Calculated properties

* Ba2YSbO6 [R-3]: DFT (PBEsol) calculated direct gap Eg,dir 3.958 eV